DFT results

Calculations on an O atom (bonded to 2 Ga and 1 Zn; 2.94 Å from the defect) at an O vacancy holding one H (charge +1; as H on metal; the missing O was bonded to 1 In and 2 Ga; nearest metals Ga at 1.8 Å, Ga at 1.8 Å, In at 2.2 Å, Zn at 3.4 Å and In at 3.4 Å) in low-density amorphous InGaZnO4 (5.53 g/cm³) with r2SCAN meta-GGA (remark: not checked against measurements; a learned potential made the glass; without the cell's charged background, about 0.2 eV higher per unit of positive charge; with the core hole its sign may differ) yield an initial-state ΔBE(O 1s) vs. the O mean in the defect-free film of 0.36 eV and a defect-induced initial-state shift in the O 1s binding energy of the same atom of 0.22 eV. Calculations on an O atom (bonded to 3 In and 1 Ga; 2.41 Å from the defect) at interstitial H (charge -1; as a hydroxyl; nearest metals Zn at 2.5 Å, Zn at 2.6 Å, Ga at 2.7 Å, In at 2.8 Å and Ga at 3.0 Å) in amorphous In-Ga-Zn oxide (In:Ga:Zn = 2:1:1) with r2SCAN meta-GGA (remark: not checked against measurements; a learned potential made the glass; the structure isn't a minimum in HSE06; metals trap two of the electrons, and in HSE06 such forms are almost never as stable as charge +1; includes a lasting rearrangement of the glass; without the cell's charged background, about 0.2 eV higher per unit of positive charge; with the core hole its sign may differ) yield an initial-state ΔBE(O 1s) vs. the O mean in the defect-free film of 0.00 eV and a defect-induced initial-state shift in the O 1s binding energy of the same atom of 0.27 eV. Calculations on an O atom (bonded to 4 Zn; 2.38 Å from the defect) at an O vacancy holding two H (charge 0; as two H on metals; the missing O was bonded to 1 In, 1 Ga and 2 Zn; nearest metals Zn at 1.7 Å, Ga at 1.9 Å, Zn at 2.3 Å, In at 2.4 Å and Zn at 3.5 Å) in amorphous In-Ga-Zn oxide (In:Ga:Zn = 1:3:2) with r2SCAN meta-GGA (remark: not checked against measurements; a learned potential made the glass; with the core hole its sign may differ) yield an initial-state ΔBE(O 1s) vs. the O mean in the defect-free film of -0.26 eV and a defect-induced initial-state shift in the O 1s binding energy of the same atom of 0.40 eV. Calculations on an O vacancy (charge +2) in amorphous oxide of Ga and Zn in the atomic ratio 1:2 with r2SCAN meta-GGA (remark: not checked against measurements; a learned potential made the glass; without the cell's charged background, about 0.2 eV higher per unit of positive charge; with the core hole its sign may differ; most sites include a lasting rearrangement of the glass) yield an average over 7 defect sites of the mean initial-state O 1s core-level binding-energy shift of O atoms within 4 Å of the defect, relative to the same atoms without the defect of 0.15 eV, a defect-induced change in the average initial-state 1s binding energy of the same oxygen atoms within 4 Å of the defect (minimum across 7 sites) of 0.03 eV and an initial-state O 1s core-level shift (CLS) in binding energy, averaged over O within a 4 Å radius of the defect versus the same atoms in the pristine host, highest among 7 defect sites of 0.26 eV.